Computed values

formula	space group	method	result
Ru3Rh2Pt	C2/m	r2SCAN	ω_p 6.86 eV; RMS Fermi velocity 4.86 ×10⁵ m/s; product of electrical resistivity ρ and carrier mean free path λ 5.54 ×10⁻¹⁶ Ω m²; lowest Drude plasma frequency 6.32 eV; ω_p,max 7.12 eV; product of resistivity and electron mean free path along the most favourable axis 5.04 ×10⁻¹⁶ Ω m²
pyrite-type SiP2	-	r2SCAN	ω_p 2.81 eV; RMS Fermi velocity 6.24 ×10⁵ m/s; product of electrical resistivity ρ and carrier mean free path λ 39.9 ×10⁻¹⁶ Ω m²
Mg3Cu4Ga2	C2/m	r2SCAN	ω_p 6.07 eV; RMS Fermi velocity 9.67 ×10⁵ m/s; product of electrical resistivity ρ and carrier mean free path λ 13.5 ×10⁻¹⁶ Ω m²; lowest Drude plasma frequency 4.89 eV; ω_p,max 6.90 eV; product of resistivity and electron mean free path along the most favourable axis 11.1 ×10⁻¹⁶ Ω m²
Cs2Ce2CrSe6	C2/m	r2SCAN+rVV10	ω_p 0.13 eV; RMS Fermi velocity 0.13 ×10⁵ m/s; product of electrical resistivity ρ and carrier mean free path λ 364 ×10⁻¹⁶ Ω m²; lowest Drude plasma frequency 0.01 eV; ω_p,max 0.17 eV; product of resistivity and electron mean free path along the most favourable axis 229 ×10⁻¹⁶ Ω m²